Calculated properties

- C$_9$H$_7$Cl$_2$NO in P-1, no. 2: r²SCAN+rVV10 conduction-band effective mass at 5° to the b direction 1.9 m0, electron effective mass at 13° from the a axis 3.1 m0, m$_e$* (14° from c*) 6.1 m0
- SiH$_2$SeS in P1, no. 1: r²SCAN+rVV10 electron effective mass m$_e$* along the a direction 0.25 m0, m$_e$* along b 0.33 m0, electron effective mass perpendicular to the ab plane 45 m0
- KGeVS$_3$ in P2$_1$/m, no. 11: r2SCAN m$_e$* along b 2.3 m0, m$_e$* (15° from c*) 4.5 m0, electron effective mass at 15° from the a axis 15 m0
- Ba$_2$HgO$_2$At$_2$ in C2/m, no. 12: r²SCAN+rVV10 electron effective mass at 8° from the a axis 0.36 m0, m$_e$* (8° from c*) 0.38 m0, m$_e$* along b 0.44 m0
- Rb2ZnTe2 in Ibam: r²SCAN+rVV10 electron effective mass along c 0.84 m0, m$_e$* along b 0.98 m0, electron effective mass m$_e$* along the a direction 1.3 m0
- K$_2$NaInI$_4$ in P2/m, no. 10: r²SCAN+rVV10 m$_e$* along b 0.37 m0, electron effective mass at 3° from the c axis 0.46 m0, electron effective mass at 3° from the normal to the bc plane 3.2 m0
- Ba$_3$SiS$_5$ in Pnma, no. 62: r²SCAN+rVV10 electron effective mass along c 0.74 m0, m$_e$* along b 0.82 m0, electron effective mass m$_e$* along the a direction 1.2 m0
- C$_{10}$H$_{14}$Cl$_4$N$_4$Zn in C2/c, no. 15: r²SCAN+rVV10 electron effective mass at 18° from the a axis 5.1 m0, m$_e$* along b 6.0 m0, m$_e$* (18° from c*) 9.9 m0
- β-HfNI: r²SCAN+rVV10 electron eff. mass (ab plane) 0.63 m0, electron effective mass along c 14 m0
- Cs$_3$PbCd$_2$Br$_9$ in P-3m1, no. 164: r²SCAN+rVV10 electron eff. mass (ab plane) 0.27 m0, electron effective mass along c 0.26 m0
- AuZrF6 in P-1: r²SCAN+rVV10 electron effective mass along a direction 10° from [011] 19 m0, electron effective mass along a direction 16° from [01−1] 26 m0
- Pb$_2$SICl in P3m1, no. 156: r²SCAN+rVV10 electron eff. mass (ab plane) 0.53 m0, electron effective mass along c 0.27 m0
- CeBiNSe$_2$ in P4/nmm, no. 129: r²SCAN+rVV10 electron eff. mass (ab plane) 0.16 m0, electron effective mass along c 1.8 m0
- C$_{21}$H$_{25}$NO$_6$ in P1, no. 1: r²SCAN+rVV10 electron effective mass at 8° from the a axis 28 m0
- SnIBr in P3m1, no. 156: r²SCAN+rVV10 electron eff. mass (ab plane) 0.31 m0, electron effective mass along c 1.2 m0
- KCd4P3 in R-3m: r2SCAN electron eff. mass (ab plane) 0.070 m0, electron effective mass along c 0.33 m0
- EuSbO$_2$Br in Cmcm, no. 63: r2SCAN electron effective mass along c 0.45 m0, electron effective mass m$_e$* along the a direction 0.57 m0, m$_e$* along b 1.7 m0
- C$_{18}$H$_{16}$N$_4$O in C2/c, no. 15: r²SCAN+rVV10 electron effective mass at 5° from the c axis 8.1 m0, electron effective mass at 5° from the normal to the bc plane 38 m0
- LaCeO$_2$Se in P3m1, no. 156: r2SCAN electron eff. mass (ab plane) 2.3 m0, electron effective mass along c 3.1 m0
- Ba$_2$ErInS$_5$ in Cmc2$_1$, no. 36: r²SCAN+rVV10 electron effective mass m$_e$* along the a direction 0.23 m0, electron effective mass along c 0.39 m0, m$_e$* along b 0.66 m0
- KLiICl in P3m1, no. 156: r²SCAN+rVV10 electron eff. mass (ab plane) 0.37 m0, electron effective mass along c 0.50 m0
- RbH$_2$PO$_3$ in P2$_1$/c, no. 14: r2SCAN m$_e$* (5° from c*) 1.4 m0, m$_e$* along b 2.9 m0, electron effective mass at 5° from the a axis 4.7 m0
- CuInW2O8 in C2/c: r2SCAN electron effective mass at 35° from the normal to the bc plane 1.0 m0, m$_e$* along b 2.1 m0, electron effective mass at 35° from the c axis 5.9 m0
- Na2MnAlS4 in I-4, No. 82: r2SCAN electron eff. mass (ab plane) 21 m0, electron effective mass along c 13 m0
- Cs$_2$LiYBr$_6$ in R-3m, no. 166: r²SCAN+rVV10 electron eff. mass (ab plane) 1.8 m0, electron effective mass along c 5.5 m0
- Na$_3$LiNp$_2$Se$_6$ in C2/m, no. 12: r²SCAN+rVV10 electron effective mass m$_e$* along the a direction 49 m0
- Li$_4$CrVTe$_2$O$_{12}$ in P1, no. 1: r2SCAN electron effective mass along a direction 20° from [1−10] 1.8 m0, electron effective mass along a direction 17° from [110] 2.4 m0, m$_e$* (5° from c*) 9.2 m0
- Al$_2$CrO$_5$ in C2/c, no. 15: r²SCAN+U electron effective mass at 8° from the a axis 1.7 m0, m$_e$* along b 6.9 m0, m$_e$* (8° from c*) 7.5 m0
- CsLi$_2$TlCl$_6$ in Cm, no. 8: r²SCAN+rVV10 m$_e$* (18° from c*) 0.51 m0, m$_e$* along b 0.67 m0, electron effective mass at 18° from the a axis 1.2 m0
- CsTi2(PO3F)2(PO4)F2 in P2/c: r2SCAN m$_e$* along b 5.0 m0, electron effective mass along c 5.5 m0
- ordered Mg$_{0.25}$Cd$_{0.75}$Cl$_2$ in R-3m, no. 166: r²SCAN+rVV10 electron eff. mass (ab plane) 0.38 m0, electron effective mass along c 0.46 m0
- C$_{14}$H$_{10}$ in P2$_1$, no. 4: r²SCAN+rVV10 m$_e$* along b 2.2 m0, electron effective mass at 20° from the c axis 12 m0, electron effective mass at 20° from the normal to the bc plane 17 m0